Calculations on Cu3Al in No. 123 with r2SCAN yield an electronic DOS at the Fermi energy of 0.27 per eV per atom.

Calculations on Sr2Au7Sn in P-4m2 with r2SCAN yield an electronic DOS at the Fermi energy of 0.28 per eV per atom.

Calculations on Mg2MnIrO6 in No. 146 with r2SCAN+U yield an electronic DOS at the Fermi energy of 0.27 per eV per atom.

With r2SCAN+rVV10, we obtain for Ba4SnSbO in No. 63 an electronic DOS at the Fermi energy of 0.43 per eV per atom.

With r2SCAN, we obtain for Ca8Pt2In in No. 12 an electronic DOS at the Fermi energy of 0.61 per eV per atom.

Calculations on Pd7AgAu4 in No. 2 with r2SCAN yield an electronic DOS at the Fermi energy of 0.87 per eV per atom.

Calculations on CsPtNpO6 in No. 74 with r2SCAN yield an electronic DOS at the Fermi energy of 0.63 per eV per atom.

With r2SCAN, we obtain for Zr6Co5Ru in No. 65 an electronic DOS at the Fermi energy of 0.54 per eV per atom.